DFT results

free pair of neutral iron and copper atoms, lowest-energy state found, with respect to the isolated atoms
functional: scalar-relativistic CCSD(T)
remark: not checked against measurements
pair interaction energy at an interatomic distance of 0.6 Å: 615.8 eV
pair interaction energy at an interatomic distance of 0.7 Å: 347.1 eV
pair interaction energy at an interatomic distance of 0.8 Å: 207.1 eV
pair interaction energy at an interatomic distance of 0.9 Å: 127.0 eV
pair interaction energy at an interatomic distance of 1.1 Å: 47.99 eV
pair interaction energy at an interatomic distance of 1.2 Å: 30.24 eV

free pair of neutral scandium and molybdenum atoms, lowest-energy state found, with respect to the isolated atoms
functional: scalar-relativistic CCSD(T)
remark: not checked against measurements
pair interaction energy at an interatomic distance of 0.4 Å: 2897.2 eV
pair interaction energy at an interatomic distance of 0.45 Å: 2077.0 eV
pair interaction energy at an interatomic distance of 0.5 Å: 1530.5 eV
pair interaction energy at an interatomic distance of 0.6 Å: 877.5 eV
pair interaction energy at an interatomic distance of 0.7 Å: 522.8 eV
pair interaction energy at an interatomic distance of 0.8 Å: 306.7 eV

free pair of neutral molybdenum and technetium atoms, lowest-energy state found, with respect to the isolated atoms
functional: scalar-relativistic r2SCAN
remark: not checked against measurements; r2SCAN's free Tc atom has a configuration that isn't the lowest in CCSD(T)
pair interaction energy at an interatomic distance of 1.6 Å: 2.315 eV
pair interaction energy at an interatomic distance of 1.8 Å: -2.112 eV
pair interaction energy at an interatomic distance of 2 Å: -2.771 eV

free pair of neutral helium and sodium atoms, lowest-energy state found, with respect to the isolated atoms
functional: scalar-relativistic LDA
remark: not checked against measurements
pair interaction energy at an interatomic distance of 0.25 Å: 359.4 eV
pair interaction energy at an interatomic distance of 0.3 Å: 242.5 eV
pair interaction energy at an interatomic distance of 0.35 Å: 172.5 eV
pair interaction energy at an interatomic distance of 0.4 Å: 128.8 eV
pair interaction energy at an interatomic distance of 0.45 Å: 100.3 eV
pair interaction energy at an interatomic distance of 0.5 Å: 80.72 eV

free pair of neutral potassium and gallium atoms, lowest-energy state found, with respect to the isolated atoms
functional: scalar-relativistic Hartree-Fock
remark: not checked against measurements
pair interaction energy at an interatomic distance of 0.5 Å: 1128.7 eV
pair interaction energy at an interatomic distance of 0.6 Å: 603.3 eV
pair interaction energy at an interatomic distance of 0.7 Å: 350.8 eV
pair interaction energy at an interatomic distance of 0.8 Å: 220.6 eV
pair interaction energy at an interatomic distance of 0.9 Å: 146.2 eV
pair interaction energy at an interatomic distance of 1 Å: 99.43 eV

free pair of neutral cobalt and technetium atoms, lowest-energy state found, with respect to the isolated atoms
functional: scalar-relativistic CCSD(T)
remark: not checked against measurements
pair interaction energy at an interatomic distance of 0.7 Å: 536.5 eV
pair interaction energy at an interatomic distance of 0.8 Å: 299.5 eV
pair interaction energy at an interatomic distance of 1 Å: 103.2 eV
pair interaction energy at an interatomic distance of 1.1 Å: 61.06 eV
pair interaction energy at an interatomic distance of 1.3 Å: 19.89 eV
pair interaction energy at an interatomic distance of 1.4 Å: 10.88 eV

free pair of neutral sulfur and krypton atoms, lowest-energy state found, with respect to the isolated atoms
functional: scalar-relativistic MP2
remark: not checked against measurements
pair interaction energy at an interatomic distance of 1.5 Å: 13.83 eV
pair interaction energy at an interatomic distance of 1.6 Å: 8.915 eV
pair interaction energy at an interatomic distance of 1.8 Å: 3.805 eV
pair interaction energy at an interatomic distance of 2 Å: 1.872 eV
pair interaction energy at an interatomic distance of 2.2 Å: 1.272 eV
pair interaction energy at an interatomic distance of 2.4 Å: 1.143 eV

free pair of neutral strontium and molybdenum atoms, lowest-energy state found, with respect to the isolated atoms
functional: scalar-relativistic CCSD(T)
remark: not checked against measurements
pair interaction energy at an interatomic distance of 1.5 Å: 23.35 eV
pair interaction energy at an interatomic distance of 1.6 Å: 15.05 eV
pair interaction energy at an interatomic distance of 1.8 Å: 6.355 eV
pair interaction energy at an interatomic distance of 2.6 Å: 0.432 eV
pair interaction energy at an interatomic distance of 2.8 Å: -0.081 eV
pair interaction energy at an interatomic distance of 3 Å: -0.356 eV

free pair of neutral aluminum and indium atoms, lowest-energy state found, with respect to the isolated atoms
functional: scalar-relativistic CCSD(T)
remark: not checked against measurements
pair interaction energy at an interatomic distance of 1.8 Å: 3.868 eV
pair interaction energy at an interatomic distance of 2 Å: 0.989 eV
pair interaction energy at an interatomic distance of 2.2 Å: -0.401 eV
pair interaction energy at an interatomic distance of 2.4 Å: -0.972 eV

an isolated pair of neutral Ne and La atoms, lowest electronic state found, relative to the separate atoms
functional: scalar-relativistic ωB97M-V
remark: not checked against measurements
pair interaction energy at an interatomic distance of 1.8 Å: 4.239 eV
pair interaction energy at an interatomic distance of 2 Å: 1.941 eV
pair interaction energy at an interatomic distance of 2.2 Å: 0.917 eV
pair interaction energy at an interatomic distance of 2.4 Å: 0.427 eV
pair interaction energy at an interatomic distance of 2.6 Å: 0.224 eV
pair interaction energy at an interatomic distance of 2.8 Å: 0.136 eV

free pair of neutral aluminum and potassium atoms, lowest-energy state found, with respect to the isolated atoms
functional: scalar-relativistic r2SCAN
remark: not checked against measurements
pair interaction energy at an interatomic distance of 0.4 Å: 1164.2 eV
pair interaction energy at an interatomic distance of 0.45 Å: 844.1 eV
pair interaction energy at an interatomic distance of 0.5 Å: 624.1 eV
pair interaction energy at an interatomic distance of 0.6 Å: 365.9 eV
pair interaction energy at an interatomic distance of 0.7 Å: 233.5 eV
pair interaction energy at an interatomic distance of 0.8 Å: 159.5 eV

free pair of neutral copper and barium atoms, lowest-energy state found, with respect to the isolated atoms
functional: scalar-relativistic ωB97M-V
remark: not checked against measurements
pair interaction energy at an interatomic distance of 1.3 Å: 41.76 eV
pair interaction energy at an interatomic distance of 1.4 Å: 27.22 eV
pair interaction energy at an interatomic distance of 1.5 Å: 17.73 eV
pair interaction energy at an interatomic distance of 1.6 Å: 11.51 eV
pair interaction energy at an interatomic distance of 1.8 Å: 4.773 eV
pair interaction energy at an interatomic distance of 2 Å: 1.745 eV

free pair of neutral chlorine and rhenium atoms, lowest-energy state found, with respect to the isolated atoms
functional: scalar-relativistic Hartree-Fock
remark: not checked against measurements
pair interaction energy at an interatomic distance of 0.3 Å: 7435.5 eV
pair interaction energy at an interatomic distance of 0.35 Å: 4975.5 eV
pair interaction energy at an interatomic distance of 0.4 Å: 3442.5 eV
pair interaction energy at an interatomic distance of 0.45 Å: 2425.0 eV
pair interaction energy at an interatomic distance of 0.5 Å: 1741.7 eV
pair interaction energy at an interatomic distance of 0.6 Å: 962.4 eV

an isolated pair of neutral He and Xe atoms, lowest electronic state found, relative to the separate atoms
functional: scalar-relativistic PBE0
remark: the same calculation in r2SCAN missed its lab check on noble gases' repulsion below 80 eV
pair interaction energy at an interatomic distance of 2.4 Å: 0.416 eV
pair interaction energy at an interatomic distance of 2.6 Å: 0.204 eV
pair interaction energy at an interatomic distance of 2.8 Å: 0.096 eV
pair interaction energy at an interatomic distance of 3 Å: 0.043 eV
pair interaction energy at an interatomic distance of 3.25 Å: 0.013 eV

an isolated pair of neutral Ar and In atoms, lowest electronic state found, relative to the separate atoms
functional: scalar-relativistic MP2
remark: not checked against measurements
pair interaction energy at an interatomic distance of 0.7 Å: 557.0 eV
pair interaction energy at an interatomic distance of 0.8 Å: 336.8 eV
pair interaction energy at an interatomic distance of 0.9 Å: 213.5 eV
pair interaction energy at an interatomic distance of 1 Å: 141.3 eV
pair interaction energy at an interatomic distance of 1.1 Å: 96.34 eV
pair interaction energy at an interatomic distance of 1.2 Å: 66.61 eV

free pair of neutral xenon and osmium atoms, lowest-energy state found, with respect to the isolated atoms
functional: scalar-relativistic Hartree-Fock
remark: not checked against measurements; lacks spin-orbit coupling, which matters here
pair interaction energy at an interatomic distance of 2 Å: 7.631 eV
pair interaction energy at an interatomic distance of 2.2 Å: 4.038 eV
pair interaction energy at an interatomic distance of 2.4 Å: 2.346 eV
pair interaction energy at an interatomic distance of 2.6 Å: 1.517 eV
pair interaction energy at an interatomic distance of 2.8 Å: 1.049 eV
pair interaction energy at an interatomic distance of 3 Å: 0.727 eV

free pair of neutral sulfur and osmium atoms, lowest-energy state found, with respect to the isolated atoms
functional: scalar-relativistic ωB97M-V
remark: not checked against measurements; lacks spin-orbit coupling, which matters here
pair interaction energy at an interatomic distance of 1 Å: 124.6 eV
pair interaction energy at an interatomic distance of 1.1 Å: 76.77 eV
pair interaction energy at an interatomic distance of 1.2 Å: 46.12 eV
pair interaction energy at an interatomic distance of 1.3 Å: 26.82 eV
pair interaction energy at an interatomic distance of 1.4 Å: 14.58 eV
pair interaction energy at an interatomic distance of 1.5 Å: 6.840 eV

free pair of neutral indium and tin atoms, lowest-energy state found, with respect to the isolated atoms
functional: scalar-relativistic MP2
remark: not checked against measurements; less sure, as one determinant describes the pair poorly
pair interaction energy at an interatomic distance of 0.9 Å: 441.6 eV

an isolated pair of neutral Br and Re atoms, lowest electronic state found, relative to the separate atoms
functional: scalar-relativistic MP2
remark: not checked against measurements; lacks spin-orbit coupling, which matters here
pair interaction energy at an interatomic distance of 1.8 Å: 3.032 eV
pair interaction energy at an interatomic distance of 2 Å: -0.917 eV

free pair of neutral oxygen and tellurium atoms, lowest-energy state found, with respect to the isolated atoms
functional: scalar-relativistic ωB97M-V
remark: not checked against measurements
pair interaction energy at an interatomic distance of 0.2 Å: 7701.3 eV
pair interaction energy at an interatomic distance of 0.25 Å: 4748.2 eV
pair interaction energy at an interatomic distance of 0.3 Å: 3123.7 eV
pair interaction energy at an interatomic distance of 0.35 Å: 2175.7 eV
pair interaction energy at an interatomic distance of 0.4 Å: 1571.9 eV
pair interaction energy at an interatomic distance of 0.45 Å: 1149.9 eV

an isolated pair of neutral Rb and Pb atoms, lowest electronic state found, relative to the separate atoms
functional: scalar-relativistic PBE0
remark: not checked against measurements; lacks spin-orbit coupling, which matters here
pair interaction energy at an interatomic distance of 1.8 Å: 14.58 eV
pair interaction energy at an interatomic distance of 2 Å: 7.325 eV
pair interaction energy at an interatomic distance of 2.2 Å: 3.614 eV
pair interaction energy at an interatomic distance of 2.4 Å: 1.491 eV
pair interaction energy at an interatomic distance of 2.6 Å: 0.120 eV
pair interaction energy at an interatomic distance of 2.8 Å: -0.649 eV

free pair of neutral magnesium and aluminum atoms, lowest-energy state found, with respect to the isolated atoms
functional: scalar-relativistic ωB97M-V
remark: not checked against measurements
pair interaction energy at an interatomic distance of 0.8 Å: 101.2 eV
pair interaction energy at an interatomic distance of 0.9 Å: 64.66 eV
pair interaction energy at an interatomic distance of 1 Å: 43.54 eV
pair interaction energy at an interatomic distance of 1.1 Å: 30.75 eV
pair interaction energy at an interatomic distance of 1.2 Å: 22.57 eV
pair interaction energy at an interatomic distance of 1.3 Å: 17.00 eV

free pair of neutral phosphorus and tungsten atoms, lowest-energy state found, with respect to the isolated atoms
functional: scalar-relativistic PBE0
remark: not checked against measurements
pair interaction energy at an interatomic distance of 0.25 Å: 10299.8 eV
pair interaction energy at an interatomic distance of 0.3 Å: 6554.5 eV
pair interaction energy at an interatomic distance of 0.35 Å: 4386.1 eV
pair interaction energy at an interatomic distance of 0.4 Å: 3046.4 eV
pair interaction energy at an interatomic distance of 0.45 Å: 2160.7 eV
pair interaction energy at an interatomic distance of 0.5 Å: 1552.7 eV

free pair of neutral neon and tellurium atoms, lowest-energy state found, with respect to the isolated atoms
functional: scalar-relativistic r2SCAN
remark: not checked against measurements
pair interaction energy at an interatomic distance of 0.5 Å: 1013.1 eV
pair interaction energy at an interatomic distance of 0.6 Å: 580.4 eV
pair interaction energy at an interatomic distance of 0.7 Å: 357.3 eV
pair interaction energy at an interatomic distance of 0.8 Å: 228.1 eV
pair interaction energy at an interatomic distance of 0.9 Å: 143.4 eV
pair interaction energy at an interatomic distance of 1 Å: 89.05 eV